Formula, Space group, Case, Method, Result
orthorhombic VMo2NbC4, Cmmm, -, HSE06, volume 10.0 Å³/atom
cubic Ti3TaN, Pm-3m, on the lattice of Hf3TaN, PBEsol+DMFT, largest lasting moment of a d shell in the paramagnet 0.105 μB; largest instantaneous moment of a d shell 1.573 μB; mass enhancement of the quasiparticles 1.163